Computed values

formula  symmetry  method  result
Co4CuC4  P-3m1, No. 164  r2SCAN meta-GGA  crystallographic density D_x 5.84 g cm⁻³; energy above the convex hull of competing phases 193 meV/atom; cohesive energy per atom 5.72 eV per atom; DOS at the Fermi level 0.26 per eV per atom
Al2WO5  P21/c  PET-MAD, harmonic, on a structure that the potential relaxed and DFT didn't  lowest Γ-point optical phonon frequency from a machine-learned potential (negative if imaginary) 61 cm^-1; ω_max(Γ) (MLIP, no LO-TO splitting) 875 cm^-1; MLIP-predicted frequency of the softest cell-doubling mode (negative for an unstable mode) 29 cm^-1; wavenumber of the largest imaginary mode from a machine-learned force field (written as negative, 0 if absent) 0 cm^-1; maximum phonon frequency (machine-learning potential) 875 cm^-1; average vibrational frequency calculated with a machine-learned force field 441 cm^-1
BaCa2MnPHF4  R-3m, No. 166  r2SCAN meta-GGA  atomic volume 17 A^3/atom
CdGa2O2  Pbca, No. 61  r2SCAN meta-GGA  atomic volume 18 A^3/atom